{"formula": "(210)-oriented IrBaAs surface", "sg": "P2₁3", "xc": "r2SCAN+rVV10", "surface energy γ [J/m²]": 1.15}
{"formula": "(101̄1)-oriented 211 MAX phase AlZr₂C surface", "xc": "LDA", "surface energy γ [J/m²]": 2.09}
{"formula": "(010)-oriented Cd₁₂CoAs₂₃ surface", "sg": "P1", "xc": "r2SCAN+rVV10", "surface energy γ [J/m²]": 0.62}
{"formula": "(001)-oriented Al₅Co surface", "sg": "I4/mcm", "case": "spin-restricted", "xc": "PBEsol", "surface energy γ [J/m²]": 1.51}
{"formula": "aluminum monosulfide (AlS)", "sg": "R3m", "case": "(112̄0) facet", "xc": "r2SCAN", "surface energy γ [J/m²]": 0.87}
{"formula": "(001)-oriented ErTl₃Se₃ surface", "sg": "P2₁/m", "xc": "r2SCAN", "surface energy γ [J/m²]": 0.07}
{"formula": "(100)-oriented ZnY₂BaO₅ surface", "sg": "Pnma", "xc": "r2SCAN", "surface energy γ [J/m²]": 1.19}
{"formula": "SZO (SrZrO₃)", "sg": "Cmcm", "case": "(101) facet", "xc": "r2SCAN", "surface energy γ [J/m²]": 1.32}
{"formula": "(112̄0)-oriented Al₃PdSc₃Ge₂ surface", "sg": "P6̄2m", "xc": "r2SCAN+rVV10", "surface energy γ [J/m²]": 1.52}
{"formula": "YZnAsO", "sg": "P4/nmm", "case": "(101) surface", "xc": "r2SCAN+rVV10", "surface energy γ [J/m²]": 1.14}
{"formula": "(001)-oriented RuSr₂N₂ surface", "sg": "I4/mmm", "xc": "r2SCAN+rVV10", "surface energy γ [J/m²]": 0.76}
{"formula": "(112̄0)-oriented HfSc surface", "sg": "P6̄m2", "xc": "PBEsol", "surface energy γ [J/m²]": 1.67}
{"formula": "(211)-oriented B2 AgY surface", "xc": "r2SCAN", "surface energy γ [J/m²]": 1.18}
{"formula": "NaCdGe", "sg": "P21/c", "case": "(011) surface", "xc": "r2SCAN", "surface energy γ [J/m²]": 0.50}
{"formula": "(101̄2)-oriented GeAs₄Te₇ surface", "sg": "P3̄m1", "xc": "r2SCAN+D4", "surface energy γ [J/m²]": 0.33}
{"formula": "(101̄1)-oriented Nb₃O surface", "sg": "R3̄c", "xc": "r2SCAN", "surface energy γ [J/m²]": 2.14}
{"formula": "(311)-oriented Cu₄MgSr surface", "sg": "F4̄3m", "xc": "r2SCAN", "surface energy γ [J/m²]": 0.85}
{"formula": "CaPt4Ga2", "sg": "I4/mmm", "case": "(110) surface", "xc": "r2SCAN", "surface energy γ [J/m²]": 0.99}
{"formula": "(110)-oriented GaCo₃Mn₂ surface", "sg": "Cmmm", "xc": "r2SCAN", "surface energy γ [J/m²]": 2.23}
{"formula": "Ca2VPt7P3", "sg": "I-4m2", "case": "(001) surface", "xc": "r2SCAN", "surface energy γ [J/m²]": 1.30}
{"formula": "(011̄2)-oriented ordered Sn₀.₉₃₇₅Si₀.₀₆₂₅S₂ surface", "sg": "R3̄m", "xc": "r2SCAN", "surface energy γ [J/m²]": 0.44}
{"formula": "(112)-oriented SnBaS₃ surface", "sg": "Pnma", "xc": "r2SCAN+rVV10", "surface energy γ [J/m²]": 0.57}
{"formula": "(0001)-oriented Ta₂FeBa₃O₉ surface", "sg": "P3̄m1", "xc": "r2SCAN", "surface energy γ [J/m²]": 0.90}
{"formula": "Fe3Ga2", "sg": "R-3m", "case": "(01-12) surface", "xc": "r2SCAN", "remark": "perhaps lowered by a distortion", "surface energy γ [J/m²]": 1.55}
{"formula": "(210)-oriented GaPdV₆ surface", "sg": "Pm3̄", "xc": "r2SCAN", "surface energy γ [J/m²]": 2.32}
{"formula": "(512̄)-oriented GaCdAgTe₃ surface", "sg": "Cm", "xc": "r2SCAN", "surface energy γ [J/m²]": 0.27}
{"formula": "Nd2HgO4", "sg": "C2/m", "case": "(100) surface", "xc": "r2SCAN", "surface energy γ [J/m²]": 0.64}
{"formula": "(210)-oriented BiCaLi surface", "sg": "Pnma", "xc": "r2SCAN+rVV10", "surface energy γ [J/m²]": 0.73}
{"formula": "C14 ZrAl2", "sg": "P63/mmc", "case": "(11-22) surface", "xc": "r2SCAN", "surface energy γ [J/m²]": 1.80}
{"formula": "(111)-oriented Ga₂Co₃ surface", "sg": "P4/mmm", "xc": "r2SCAN", "surface energy γ [J/m²]": 1.83}
{"formula": "MgSb2", "sg": "Immm", "case": "(013) surface", "xc": "r2SCAN+rVV10", "surface energy γ [J/m²]": 0.52}
{"formula": "(111)-oriented PtFe₅ surface", "sg": "Cmmm", "xc": "r2SCAN", "surface energy γ [J/m²]": 2.40}